DFT results

[r²SCAN] trigonal thulium iron telluride TmFe2Te4 in P-3m1 (remark: 4f moments left out): largest atomic magnetic moment = 3.42 μ_B, saturation magnetization = 0.00 T, absolute DOS spin polarization at E_F = 0.00 %, E(lowest non-FM order) − E(FM) = -244 meV per magnetic atom
[r²SCAN] RbTiCdAs2 in Ibca: cell volume per atom = 27 Å³/atom
[r²SCAN] rhombohedral calcium zinc hafnium nitride CaZnHf2N4 in R3m: computed band-gap energy = 0.4 eV
[r²SCAN] rhombohedral Ca2Si3S in R-3m: cell volume per atom = 22 Å³/atom
[r²SCAN+U] trigonal yttrium silver nickel oxide Y2AgNiO5 in P3 (remark: the magnetic order is undecided): largest atomic magnetic moment = 1.60 μ_B, saturation magnetization = 0.10 T, absolute DOS spin polarization at E_F = 99 %, E(lowest non-FM order) − E(FM) = 0.0 meV per magnetic atom
[HSE] rhombohedral gadolinium copper oxide GdCuO2 in R-3m: computed band-gap energy = 3.9 eV
[r²SCAN] orthorhombic calcium chromium oxide Ca3CrO4 in Pmmm: formation energy = -2.9 eV atom⁻¹
[r²SCAN] Ta2Zn4N in P3: formation energy = -0.4 eV atom⁻¹
[r²SCAN+U] orthorhombic copper chromium titanium oxide CuCrTiO4 in C2221: formation energy = -2.2 eV atom⁻¹
[AFQMC on cohesion (with the RPA's size correction)] rhombohedral potassium sodium barium sulfide KNaBa2S3 in R3m: auxiliary-field QMC cohesive energy E_coh = 3.99 eV atom⁻¹, fraction of the cohesive energy due to electron correlation = 30 %
[r²SCAN] tetragonal chromium silicide Cr2Si in P42/mmc: ρ_calc = 6.22 g/cc, energy relative to competing phases = 87 meV per atom, atomisation energy per atom = 3.99 eV atom⁻¹, DOS(E_F) = 0.58 per eV per atom
[r²SCAN] orthorhombic aluminum molybdenum oxide AlMo3O6 in Pna21: ρ_calc = 6.41 g/cc, energy relative to competing phases = 119 meV per atom, atomisation energy per atom = 5.89 eV atom⁻¹, DOS(E_F) = 0.10 per eV per atom
[r²SCAN+U] triclinic lithium iron oxide Li3Fe2O5 in P-1: rigidity modulus = 87 GPa, E = 210 GPa
[r²SCAN+rVV10] monoclinic PbZnO4H2 in P21/c: magnetic moment = 0.0 Bohr magnetons per atom
[r²SCAN+rVV10] monoclinic platinum molybdenum telluride PtMoTe4 in P21/m (remark: the magnetic order is undecided): magnetic moment = 0.0 Bohr magnetons per atom
[r²SCAN] orthorhombic Mn-In-Al compound MnInAl2 in Cmcm: ρ_calc = 5.33 g/cc, energy relative to competing phases = 36 meV per atom, atomisation energy per atom = 3.36 eV atom⁻¹, DOS(E_F) = 0.38 per eV per atom
[r²SCAN] tetragonal Mo-Mn-Co compound MoMnCo2 in P42/mmc: formation energy = 0.1 eV atom⁻¹
[HSE] C-type La2O3: computed band-gap energy = 4.9 eV [experimental value: La2O3 (C-form, Ia-3): optical gap 5.6 eV (film, onset of strong absorption, UV absorption edge)]
[r²SCAN+rVV10] rhombohedral AlMoO7P in R-3m: cell volume per atom = 12 Å³/atom
[r²SCAN] hexagonal barium chromium osmium oxide Ba2CrOsO6 in P63mc: computed band-gap energy = 1.3 eV
[r²SCAN] hexagonal Mo3C2H in P-6m2: ρ_calc = 8.81 g/cc, DOS(E_F) = 0.45 per eV per atom
[r²SCAN+rVV10] ScIrTe3 in R-3: ρ_calc = 7.98 g/cc, atomisation energy per atom = 4.61 eV atom⁻¹, DOS(E_F) = 0.097 per eV per atom
[the learned potential PET-OMATPES, at its own relaxed structure and not DFT's] FeSi3 in C2/c: MLIP-relaxed volume = 14.46 Å³/atom, formation energy from a machine learning potential at its own optimized geometries = 0.021 eV atom⁻¹, MLIP energy above competing phases (MLIP-relaxed structures) = 216 meV per atom
[r²SCAN] monoclinic titanium technetium oxide Ti2TcO6 in P2/m: largest atomic magnetic moment = 1.55 μ_B, saturation magnetization = 0.00 T, E(lowest non-FM order) − E(FM) = -167.1 meV per magnetic atom
[r²SCAN+U+rVV10] NiCoScF7 in Cc: magnetic moment = 0.0 Bohr magnetons per atom
[r²SCAN] tetragonal potassium sodium antimonide K2Na7Sb3(001) surface in I4/mmm: specific surface energy = 0.4 J/m2
[r²SCAN] tetragonal scandium hafnium silicide Sc2HfSi in P42/n: cell volume per atom = 21 Å³/atom
[r²SCAN] rhombohedral Hf-Mn-Al compound Hf2Mn3Al in R-3m: magnetic moment = 0.0 Bohr magnetons per atom
[r²SCAN] cubic V3Si: ρ_calc = 5.87 g/cc, energy relative to competing phases = -38 meV per atom, atomisation energy per atom = 5.18 eV atom⁻¹, DOS(E_F) = 1.21 per eV per atom [experimental value: density 5.7 g/cm³ (298 K)]
[r²SCAN] orthorhombic vanadium cobalt boride VCoB in Pnma (remark: the magnetic order is undecided): largest atomic magnetic moment = 0.30 μ_B, saturation magnetization = 0.19 T, absolute DOS spin polarization at E_F = 1 %, E(lowest non-FM order) − E(FM) = 2 meV per magnetic atom
[r²SCAN+rVV10] rhombohedral SbSiSe4 in R-3m: cell volume per atom = 24 Å³/atom
[PBEsol+DMFT at 600 K with a fixed double counting, paramagnetic] orthorhombic La-Ni-Sn compound La2NiSn6 in Amm2: band gap of the paramagnetic state from DMFT = 0.0 eV, mass renormalisation factor within DMFT = 1.05, Sommerfeld parameter γ per f.u. in dynamical mean-field theory (DMFT) = 7.5 mJ/(mol K²), largest DMFT instantaneous local moment m_inst along the spin quantisation axis = 0.95 μ_B, largest persistent on-site moment along one axis in the paramagnetic DMFT solution = 0.04 μ_B